Calculated properties

[GFN1-xTB (tight binding)] bismuth selenide (Pnma, No. 62), -2% isotropic strain within the (100) plane: E(ε) − E(0) = 7.355 meV per atom, average in-plane stress (tensile positive) = -2.392 GPa
[MACE-MPA-0+D3(BJ) (machine-learned potential)] ZrNBr (Pmmn), -1.6% biaxial strain in the (001) plane: E(ε) − E(0) = 5.840 meV per atom, average in-plane stress (tensile positive) = -2.814 GPa